First-principles data

Crystal; Space group; Method; Remark; Average electron effective mass [m_e]
As1 P11 Sr4; P1; PBEsol; doubtful; 0.54
As2 Cu1 Mg2 O8; P-1; PBEsol; doubtful: two programs disagree under PBEsol; 6.53
Br6 Ca2 Sr1; P-62m; AM05; -; 0.49
Mg1 S1 Se4 Te1 Zn5; Cm; r2SCAN+D3(BJ); -; 0.15
Al1 F1 O4 Si1 Sr1; C2/c; r2SCAN+D3(BJ)-ATM; -; 0.45
Al1 Ca2 Ge1 P1; P2_1/m; HSE06; -; 0.26
O8 P2 Sr1 Zr1; C2/m; SOGGA; -; 1.77
Pb3 Se5 Zn2; R3m; MS-PBEl; -; 0.19
Cs1 Hg1 Li1 S2; I-4m2; r2SCAN; -; 0.25
NaMgBN2; I-4m2; OFR2; -; 0.44
Cu1 S1 Te1 Y1; Cm; HSE12; -; 0.71
KAg3TiSe4; P-43m; r2SCAN; -; 0.62
Be1 Hg2 Te3; Cmc2_1; r2SCAN; -; 0.07
Mg2Zn3S4Se; Imm2; MS1; -; 0.22
Ca1 Sn1 Te2; P4/mmm; MS-PBEl; doubtful: the gap is so narrow that the bands may be inverted; 0.08
Cd1 S2 Se1 Sn2; P3m1; HSE06; doubtful; 0.24